Formula & Symmetry & Functional & Result & measured \\
\hline
Li3Cu3Mn2O10 & C2/m & r²SCAN+U & ρ 4.65 g/cc; E_hull (compound itself excluded from the hull) 56 meV atom⁻¹ & - \\
CaMg2Sb2 & P-3m1 & PBE & ρ 3.83 g/cc; atomisation energy per atom 2.78 eV per atom & density = 3.95 g/cm³ (Al2CaSi2 type, direct density measurement) \\
KVCl3 & P-1 & r²SCAN+rVV10 & ΔEf -2.0 eV per atom & KVCl3 (phase not stated): formation enthalpy = -235.1 kcal/mol \\
B3O4F & Pna21 & r²SCAN & clamped-ion permittivity ε∞ computed with the r2SCAN functional 2.67 & - \\
Ba2MnTeO6 & Fm-3m & r²SCAN & total magnetic moment per atom 0.0 μB per atom & - \\
Mn3Pt4Ga & P4/mmm & PBE & total magnetic moment per atom 0.0 μB per atom & - \\
Cs2HgPdCl6 & Fm-3m & r²SCAN & ρ 4.69 g/cc; E_hull (compound itself excluded from the hull) 40 meV atom⁻¹; atomisation energy per atom 2.75 eV per atom; N(EF) 0.09 per eV per atom & - \\
Mn3Ge2Sb & Cmcm & r²SCAN & volume 18 A^3/atom & - \\